Calculated properties

excess Al atom dissolved in fluorosilicate glass (SiOF) at 7% F, ground-state site in each structural model, averaged over models; r2SCAN+rVV10 on r2SCAN geometries (remark: not checked against measurements; the glass is a bond-switching model); transition level above valence band (+3/+1) 1.77 eV; transition level above valence band (+1/0) 3.97 eV
Sc_Mo defect in a free-standing 2H-MoSe2 monolayer; DFT-HSE06 (remark: such values missed their lab check); transition level above valence band (+1/0) -0.10 eV; transition level below conduction band (+1/0) 2.08 eV; transition level relative to the vacuum level (+1/0) -5.83 eV; transition level above valence band (0/-1) 0.94 eV; transition level below conduction band (0/-1) 1.04 eV; transition level relative to the vacuum level (0/-1) -4.79 eV
rutile (titanium dioxide), K(i) defect; DFT-HSE06 (remark: a lower state may be missing; the host's gap is unsure; this method missed its lab check); transition level above valence band (+1/0) 3.15 eV; transition level below conduction band (+1/0) 0.26 eV
zinc selenide (ZnSe), C(Se) defect; r2SCAN with HSE06 band edges (remark: the host's gap may be too narrow); transition level above valence band (-1/-2) 1.29 eV; transition level below conduction band (-1/-2) 1.13 eV
Co atom at an interstitial site inside a suspended 2H-MoTe2 monolayer; r2SCAN+rVV10 with spin–orbit coupling (remark: such values missed their lab check); transition level above valence band (0/-1) 0.81 eV; transition level below conduction band (0/-1) 0.22 eV; transition level relative to the vacuum level (0/-1) -4.13 eV; transition level above valence band (-1/-2) 1.94 eV; transition level below conduction band (-1/-2) -0.91 eV; transition level relative to the vacuum level (-1/-2) -3.00 eV
gallium nitride (GaN), Ca(Ga) defect, most favourable atomic arrangement for each defect charge; DFT-HSE06 (remark: not checked against measurements); transition level above valence band (+1/0) 0.05 eV; pressure coefficient of the transition level's height above the valence band (+1/0) -6 meV/GPa; pressure coefficient of the transition level's depth below the conduction band (+1/0) 44 meV/GPa
FeSi-type ruthenium monosilicide, F(i) defect; DD-RSH-CAM (remark: an unsure finite-size correction; a level near a band edge may be too shallow; a lower state may be missing; spin-orbit coupling matters here, and is left out; a less sure level; this method missed its lab check); transition level above valence band (+1/0) 0.18 eV; transition level below conduction band (+1/0) 0.28 eV
free-standing SnO monolayer with Zn at the Sn site; DFT-HSE06 (remark: such values missed their lab check); transition level above valence band (0/-1) 3.34 eV; transition level below conduction band (0/-1) 0.66 eV; transition level relative to the vacuum level (0/-1) -2.76 eV
silicon (Si), V(Si) defect, spin-polarized, total moment 1 μB at charge state -1 and 0 μB at charge state -2; HISS (remark: the spin is unsure; this method missed its lab check); transition level above valence band (-1/-2) 1.27 eV; transition level below conduction band (-1/-2) 0.15 eV
CuAu-ordered GaAlAs2 (space group P-4m2), Ir on Al's site, an ordered alloy; DFT-HSE06 (remark: spin-orbit coupling matters here, and is left out; less sure for a partly filled d or f shell; a lower state may be missing); transition level above valence band (+1/0) 0.66 eV; transition level below conduction band (+1/0) 1.19 eV; transition level above valence band (0/-1) 1.01 eV; transition level below conduction band (0/-1) 0.84 eV
HfO2 (space group Pca21), Er on Hf's site; DD-RSH-CAM (remark: this method missed its lab check; 4f levels left out); transition level above valence band (+1/-1) 1.46 eV; transition level below conduction band (+1/-1) 5.64 eV
2H-tungsten disulfide (space group P63/mmc, No. 194), K(W) defect; DD-RSH-CAM (remark: not converged with the cell's size); transition level above valence band (0/-1) 0.33 eV; transition level below conduction band (0/-1) 1.28 eV
bixbyite In2O3 (space group Ia-3), C on O's site next to F on O's site, in its lowest form at each charge; DFT-HSE06 (remark: its two charges lie on unlike sites or axes; not checked against measurements); transition level above valence band (+1/-1) 2.54 eV; pressure coefficient of the transition level's height above the valence band (+1/-1) 11 meV/GPa; pressure coefficient of the transition level's depth below the conduction band (+1/-1) 26 meV/GPa
trigonal yttrium oxyfluoride, Hf(Y) defect; DFT-HSE06 (remark: spin-orbit coupling matters here, and is left out; less sure for a partly filled d or f shell; a charge may not be stable; the host's gap may be too narrow; this method missed its lab check); transition level above valence band (+1/0) 5.86 eV; transition level below conduction band (+1/0) 0.77 eV
2H-tungsten diselenide, Ti(W) defect; DD-RSH-CAM (remark: less sure for a partly filled d or f shell; this method missed its lab check); transition level above valence band (-1/-2) 0.81 eV; transition level below conduction band (-1/-2) 0.69 eV
ferroelectric lithium tantalate, C(i) defect; r2SCAN with HSE06 band edges (remark: a lower state may be missing; the host's gap is unsure); transition level above valence band (-1/-2) 4.44 eV; transition level below conduction band (-1/-2) 1.00 eV
aluminum nitride (AlN), nearest-neighbor Y(Al)–V(Al) pair, μ_tot(q = -2) = 1 μB, μ_tot(q = -3) = 0 μB, q = -2 in a metastable atomic configuration; DFT-HSE06; transition level above valence band (-2/-3) 2.63 eV; transition level below conduction band (-2/-3) 2.96 eV
alpha-quartz silica, Zn(Si) defect; r2SCAN with HSE06 band edges + a polaron self-interaction correction (remark: an unsure finite-size correction; may be too deep; the host's gap may be too narrow; the carriers probably lie mostly on the host's atoms); transition level above valence band (-1/-2) 4.43 eV; transition level below conduction band (-1/-2) 3.37 eV
substitutional defect In_Sn in an unsupported 1T-SnSe2 sheet one monolayer thick; rev-vdW-DF2 (remark: a carrier spreads over the cell; one charge is never the lowest in HSE06 (negative U); such values missed their lab check); transition level above valence band (+1/0) 0.11 eV; transition level below conduction band (+1/0) 0.60 eV; transition level relative to the vacuum level (+1/0) -6.07 eV; transition level above valence band (0/-1) 0.39 eV; transition level below conduction band (0/-1) 0.32 eV; transition level relative to the vacuum level (0/-1) -5.79 eV
alpha-aluminum fluoride (space group R-3c, No. 167), H(F) defect; DD-RSH-CAM (remark: the host's gap may be too wide); transition level above valence band (+2/0) 7.73 eV; transition level below conduction band (+2/0) 7.78 eV
magnesium oxide (MgO), C(O) defect, most favourable atomic arrangement for each defect charge; DFT-r2SCAN (remark: not checked against measurements); transition level above valence band (0/-1) 3.02 eV; pressure coefficient of the transition level's height above the valence band (0/-1) 17 meV/GPa; pressure coefficient of the transition level's depth below the conduction band (0/-1) 44 meV/GPa
tetragonal BaTiO3 (space group P4mm), Mg on Ti's site; r2SCAN with HSE06 band edges + a polaron self-interaction correction (remark: the perfect host is probably unstable at 0 K; a charge may not be stable; the host's gap is unsure; the carriers probably lie mostly on the host's atoms); transition level above valence band (-1/-2) 0.45 eV; transition level below conduction band (-1/-2) 2.85 eV
an extra Ge atom in hydrogenated amorphous silicon nitride (SiN:H) with 20% H, mean over cells' lowest sites; DD-PBE0 on r2SCAN geometries (remark: not checked against measurements; the glass is a bond-switching model; the guest binds to a flaw of the glass in some cells; a charge between them is left out, as it didn't stay on the guest); transition level above valence band (+4/+2) 0.53 eV
C (space group Fd-3m), Cd on C's site; DD-RSH-CAM (remark: a charge may not be stable); transition level above valence band (+2/+1) 0.01 eV; transition level below conduction band (+2/+1) 5.54 eV